DFT results

formula; symmetry; functional; result
MgSrBaTe3; Pnma, #62; r²SCAN+rVV10; "elastic modulus c44 20.6 GPa; elastic modulus c55 20.0 GPa; elastic modulus c66 27.5 GPa"
HoTc2; P63/mmc; r2SCAN meta-GGA; "elastic modulus c11 198 GPa; elastic modulus c12 193 GPa; elastic modulus c13 149 GPa; elastic modulus c33 241 GPa; elastic modulus c44 6.3 GPa"
CoNiTe4; C2/m, #12; r²SCAN+rVV10; elastic modulus c46 -4.1 GPa
TaTiCrO6; P4_2nm, #102; r²SCAN+U; "elastic modulus c11 300 GPa; elastic modulus c12 206 GPa; elastic modulus c13 161 GPa; elastic modulus c33 482 GPa; elastic modulus c44 120 GPa; elastic modulus c66 220 GPa"
W2Ti; P-3m1, #164; r2SCAN meta-GGA; "elastic modulus c11 340 GPa; elastic modulus c12 173 GPa; elastic modulus c13 192 GPa; elastic modulus c33 355 GPa; elastic modulus c44 95.3 GPa; elastic modulus c14 5.5 GPa"
MnSr4N4; Pnma, #62; r2SCAN meta-GGA; "elastic modulus c44 39.3 GPa; elastic modulus c55 28.9 GPa; elastic modulus c66 31.6 GPa"
CuPt2Mg4; R-3m, #166; r2SCAN meta-GGA; "elastic modulus c11 140 GPa; elastic modulus c12 80.0 GPa; elastic modulus c13 60.2 GPa; elastic modulus c33 131 GPa; elastic modulus c44 27.4 GPa; elastic modulus c14 -8.8 GPa"
ZnAgRu; P4/nmm, #129; r2SCAN meta-GGA; "elastic modulus c11 294 GPa; elastic modulus c12 69.1 GPa; elastic modulus c13 114 GPa; elastic modulus c33 168 GPa; elastic modulus c44 67.2 GPa; elastic modulus c66 64.1 GPa"